First-principles data

When the face-centered cubic aluminum (100)/orthorhombic Y$_{3}$GaO$_{6}$ (110) interface is calculated with r2SCAN+rVV10 with HSE06 band edges (remark: this method failed a lab check: a barrier's change between two metals on one substrate), the barrier height Φ$_{Bn}$ is 1.22 eV and the barrier height Φ$_{Bp}$ is 4.22 eV.
We ran r2SCAN+rVV10 on tetragonal manganese dioxide (110) with a rhombohedral MgPSe$_{3}$ (0001) overlayer and found that its ideal work of separation (W$_{sep}$) is 0.336 J m-2, its minimum interfacial distance is 3.09 angstrom and its dipole potential step across the interface is -1.06 eV.
When cuprite cuprous oxide (110) with a cubic beryllium sulfide (110) overlayer is calculated with r2SCAN+rVV10, the ideal work of separation (W$_{sep}$) is 0.897 J m-2, the minimum interfacial distance is 1.58 angstrom and the dipole potential step across the interface is 0.128 eV.
When NiAs-type rhodium monotelluride (10$\bar{1}$0) with a hexagonal Ta$_{2}$GaC (0001) overlayer is calculated with r2SCAN+rVV10, the ideal work of separation (W$_{sep}$) is 3.65 J m-2, the minimum interfacial distance is 2.57 angstrom and the work function difference (Ta$_{2}$GaC minus RhTe) is 0.217 eV.
When titanium (0001)/yttrium fluoride (111) is calculated with r2SCAN+rVV10, the film–substrate separation is 1.55 angstrom.
We ran r2SCAN+rVV10 on trigonal calcium magnesium nitride (0001) with a cubic strontium sulfide (100) overlayer and found that its ideal work of separation (W$_{sep}$) is 0.536 J m-2, its minimum interfacial distance is 2.67 angstrom and its dipole potential step across the interface is -0.194 eV.
When rhombohedral calcium cyanamide (01$\bar{1}$2) with a tetragonal zirconium silicon sulfide (001) overlayer is calculated with r2SCAN+rVV10 (remark: this method failed a lab check: work of separation), the ideal work of separation (W$_{sep}$) is 0.708 J m-2.
We ran r2SCAN+rVV10 with HSE06 band edges on the CaF2-type nickel disilicide (111)/cubic xenon (111) interface (remark: this method failed a lab check: a barrier's change between two metals on one substrate) and found that its barrier height Φ$_{Bn}$ is 3.36 eV and its barrier height Φ$_{Bp}$ is 3.61 eV.